DFT results

With DFT (PBEsol), we obtain for ScAgSeTe (R3̄m) (pressure: 1.5 GPa) a volume of 23.3 Å³ per atom.
With DFT (PBEsol), we obtain for stannic selenide (SnSe₂) (I4̄2d) (-1.5% uniaxial deformation along [110]) (remark: doubtful: it relaxed to a cell whose proportions differ from the given one's by over 8%) a lowest optical phonon at the zone centre (negative if imaginary) of 26.96 cm⁻¹.
Calculations on Hg₂I₄BrCl (P1) with HSE06+D3 yield a mean distance from Br to its nearest neighbour of 2.446 Å.
With TM, we obtain for MgAu₃B (Amm2) a volume of 16.1 Å³ per atom.
With DFT (PBEsol), we obtain for CsRbLi4As2 (Pmm2) a bulk modulus of 20 GPa.
Calculations on La₄SeS₃Cl₄ (Pm) with SevenNet-l3i5 (machine-learned potential) yield a bulk modulus of 55 GPa.
Calculations on HgZn₃STe₃ (P3m1) with HSE12 yield a theoretical band gap of 0.80 eV.
With HISS, we obtain for Cd₂Be₂STe₃ (P3m1) a theoretical smallest direct gap of 1.527 eV.